According to DFT-LDA, vacancy-compensated Ga-doped Pca2₁ Hf0.5Zr0.5O2, Ga on 6.25% of cation sites and vacancies on 1.56% of O sites ((111) film with εxx = εyy = +2% in the film plane, one Hf15Zr15Ga2O63 SQS supercell, homogeneous reversal via space group Pbcm, O atoms traversing the cation planes) (remark: the same calculation in r2SCAN+rVV10 missed its lab check; real films switch at far lower fields) has an intrinsic Ec from the steepest slope of the path (forward) of 16.9 MV/cm and a backward-switching intrinsic Ec, from the steepest gradient of the energy–polarization path of 17.3 MV/cm.
According to r2SCAN meta-GGA, an O atom (bonded to 1 In, 1 Ga and 1 Zn; 3.23 Å from the defect) at an O vacancy (charge 0; the missing O was bonded to 1 In, 2 Ga and 1 Zn; nearest metals Ga at 1.6 Å, Ga at 1.7 Å, Zn at 1.8 Å, In at 2.8 Å and Ga at 3.2 Å) in amorphous In-Ga-Zn oxide (In:Ga:Zn = 1:3:6) (remark: not checked against measurements; a learned potential made the glass; with the core hole its sign may differ) has an O 1s binding energy shift in the initial-state approximation, relative to the O mean in the pristine film of -0.20 eV and an initial-state O 1s core-level shift (CLS) from the same atom's binding energy in the pristine structure of 0.10 eV.
At the RPBE//rev-vdW-DF2 level, the decomposition of surface-bound CH2C(O)CHCHC(CC)CC to surface-bound CH2C(O)CHCC(CC)CC and hydrogen adatom on Ru(10-11) shows an activation energy from the adsorbed reactant of 0.96 eV.
Experimentally, CoSi2 (Fm-3m) has a work function of 4.4 eV. According to r2SCAN+rVV10//rev-vdW-DF2, the (331) surface of CoSi2 (Fm-3m) (outer planes as cut: Si/Si/Co/Si at depths of 0.0/0.6/0.9/1.2 Å) (remark: not checked against measurements) has a work function φ of 5.32 eV.
According to ωB97M-V//ωB97X-D3(BJ), HfClBr⁻ formation by gas-phase elimination of atomic Br from HfClBr2⁻ (remark: not checked against measurements) has a D(0 K) of 4.34 eV.
According to rev-vdW-DF2//r2SCAN+rVV10, the reaction [C4H10O3P]H* + Ru(EtCp)2 → [C4H10O3P]Ru(EtCp)* + EtCpH (Ru(EtCp)2 = bis(ethylcyclopentadienyl)ruthenium) at a full inhibitor layer of butylphosphonic acid (bound by BuPO3H2 → PC4H10O3* + ½ H2; 5.4 per nm²), less one molecule per cell, on bare W(110) slab (simulation cell cross-section 1.48 nm²) (remark: not checked against measurements; from a constrained structure, not a true saddle; the reference layer relaxed to a lower form) has a TS energy relative to separated reactants of 5.46 eV and an activation energy from the adsorbed state of 5.96 eV.
According to PBE0-D3(BJ)//ωB97X-D3(BJ), the gas-phase dissociative ionization e⁻ + WCl5(OMe2) → WCl4(OMe2) + Cl⁺ + 2 e⁻ (remark: not checked against measurements) has a thermochemical threshold Eth(0 K) of 15.75 eV.
At the HSE06 on r2SCAN geometries level, an In atom (bonded to 5 O at 2.03 to 2.25 Å) in amorphous InGaZnO4 with a low mass density of 5.24 g cm⁻³ (no defects, quench #7) (remark: such values missed their lab check, which had only other elements; a learned potential made the glass) shows a ¹¹⁵In nuclear quadrupole coupling constant (C_Q) of -278 MHz.
At the r2SCAN meta-GGA level, tetragonal (P42/nmc) ZrO2 with Se on 6.25% of the anion sites (Zr32O60Se4 supercell, zero stress) (remark: not checked against measurements; the tetragonal cell is distorted, and is tetragonal only on average) shows a shortest pseudocubic lattice parameter of 5.192 Å, a length of the middle pseudocubic axis of 5.217 Å and a longest cell edge in the pseudocubic setting of 5.391 Å.
At the transition-state theory on rev-vdW-DF2//r2SCAN+rVV10 level, the reaction O-H* + MoOCl4 → O-MoOCl3* + HCl on amorphous Al2O3 surface bearing 7.2 OH groups per nm² (cell footprint 1.11 nm², gas pressure set to 10 Pa) (remark: this method missed its lab check on sticking probabilities; includes a surface proton's move; one patch of a glass that a learned potential made; other bonds change too; the slab has a lower form) shows a lg(r_net / s⁻¹) per site, competing pathways excluded, T = 150 °C of 4.2, a lg(r_net / s⁻¹) per site, competing pathways excluded, T = 250 °C of 4.2, a lg(r_net / s⁻¹) per site, competing pathways excluded, T = 350 °C of 4.1 and a lg(r_net / s⁻¹) per site, competing pathways excluded, T = 450 °C of 4.1.
According to ωB97X-D3(BJ), gaseous HfO2⁺ (doublet, cation of: hafnium dioxide) has a vibrational wavenumber in the harmonic approximation (mode 1 out of 3, lowest first) of 196 1/cm, a vibrational wavenumber in the harmonic approximation (mode 2 out of 3, lowest first) of 606 1/cm and a vibrational wavenumber in the harmonic approximation (mode 3 out of 3, lowest first) of 1000 1/cm.
At the r2SCAN-D4//ωB97X-D3(BJ) level, the gas-phase bond fission of BOCl2 yielding BCl2 + O (remark: not checked against measurements) shows a bond cleavage energy at 0 K of 5.87 eV.
At the HSE06-D3//r2SCAN+rVV10 level, MgCp2 adsorbed on amorphous SiO2 with 4.1 Si-CH3 per nm² (undissociated, 0.69 molecules/nm²) (remark: not checked against measurements; one small patch, and a learned potential made the glass) shows an adsorption energy, defined as E(adsorbate/surface) − E(surface) − E(free adsorbate) of -0.62 eV.
At the ωB97X-D3(BJ) level, the gas-phase reaction Ru(chd)(CO)2 + cyclo[NHSiH2NHSiH2] → RuH(cyclo[NSiH2NHSiH2])(chd)(CO)2 (second reactant: a molecular model of a silazane ring of two Si; surface modeled: silicon nitride; chd: 1,3-cyclohexadiene) shows a Ru partial charge in the first reactant (Hirshfeld scheme) of 0.30 e.
According to rev-vdW-DF2, the reaction Ir(EtCp)(cod)(g) + SiHCl3(g) + 7/2 H2(g) → IrSi(s) + cyclo[C(CHCH3)CHCHCHCH](g) + 2 C2H4(g) + C2H2(g) + 2 CH4(g) + 3 HCl(g) (cod: 1,5-cyclooctadiene) (remark: this method missed its lab check, putting depositions too far uphill) has an electronic reaction energy ΔEr of 2.99 eV, a reaction free energy at 200 °C with each gas at 1 bar of -0.25 eV, a reaction free energy at 300 °C with each gas at 1 bar of -0.93 eV and a reaction free energy at 400 °C with each gas at 1 bar of -1.60 eV.
According to ωB97M-V//ωB97X-D3(BJ), gaseous RuCl(NH2) (name: amidochlororuthenium) has an electronic energy difference (triplet minus quintet) of 0.33 eV.